DFT results

Calculations on B3 BeTe (under +2.25% shear between [110] and [001]) with HSE06 yield a calculated minimum direct band gap of 4.237 eV. Measurements on unstrained BeTe (zinc blende, F-43m) find a smallest direct gap of 4.1 eV (300 K, optical reflection).
With evGW0@r²SCAN, we obtain for MgO (space group Fm-3m) (-2% uniaxial strain along [001]) a calculated minimum direct band gap of 8.282 eV. In experiments on unstrained MgO (Fm-3m), the band gap is 7.8 eV (direct).
Calculations on KAuGe2 (space group #123) with HSE06 yield a calculated minimum direct band gap of 0.886 eV and an orientationally averaged effective hole mass (harmonic average) of 0.476 m_0.
With DD-r²SCANH, we obtain for Ca4Po3Te (space group #221) (biaxial ε∥ = +1.2%, (001) plane) a calculated minimum direct band gap of 2.674 eV.